Within harmonic transition-state theory on RPBE//rev-vdW-DF2, loss of one F atom from adsorbed RuF₅ to the surface, forming RuF₄* and F*, on Al-terminated RuAl(100) (remark: it probably has a faster way to split) is found to have a base-10 logarithm of the forward reaction rate constant in s⁻¹ at 200 °C of 7.8, a base-10 logarithm of the forward reaction rate constant in s⁻¹ at 300 °C of 8.8, a base-10 logarithm of the forward reaction rate constant in s⁻¹ at 400 °C of 9.6, a 300 °C reverse rate constant per site at unit coverages, log10(k/s⁻¹) of -7.7 and a log10 of the fraction of gas-phase collisions with the surface that lead to reaction at 300 °C of 0.0.
the reaction AlHCl* → AlH* + Cl* on Al-terminated Al3Ta(110) was studied in harmonic transition-state theory on rev-vdW-DF2 (remark: this method missed its lab check on barriers; no saddle was found on the path), where its base-10 logarithm of the forward reaction rate constant in s⁻¹ at 200 °C equals 8.5, its base-10 logarithm of the forward reaction rate constant in s⁻¹ at 300 °C equals 9.4 and its base-10 logarithm of the forward reaction rate constant in s⁻¹ at 400 °C equals 10.0.
Within harmonic transition-state theory on r²SCAN+rVV10//rev-vdW-DF2, the reaction Zr(CH3NCH2)(N(CH3)2)2(Cp)* → Zr(N(CH3)2)2(Cp)* + CH3NCH2* on Si-terminated ZrSi2(021) (axes c < a < b) (remark: the same calculation in rev-vdW-DF2 missed its lab check on barriers) is found to have a base-10 logarithm of the forward reaction rate constant in s⁻¹ at 200 °C of 0.9, a base-10 logarithm of the forward reaction rate constant in s⁻¹ at 300 °C of 3.0, a base-10 logarithm of the forward reaction rate constant in s⁻¹ at 400 °C of 4.5 and a 300 °C reverse rate constant per site at unit coverages, log10(k/s⁻¹) of -2.6.
Within harmonic transition-state theory on RPBE//rev-vdW-DF2, the reaction Mo((CH3)3CN)2(N(CH3)2)2* → Mo((CH3)3CN)(N(CH3)2)2* + (CH3)3CN* on Mo(110) precovered with 1.1 (CH3)3CN per nm² (1.75 nm² surface supercell) (remark: an adsorbed state may be short-lived; only an estimate, as no saddle converged; may be too fast, as any rise to the separated fragments isn't counted; the reactant is unbound in this method, so this means little) is found to have a base-10 logarithm of the forward reaction rate constant in s⁻¹ at 200 °C of 7.4, a base-10 logarithm of the forward reaction rate constant in s⁻¹ at 300 °C of 8.5 and a base-10 logarithm of the forward reaction rate constant in s⁻¹ at 400 °C of 9.2.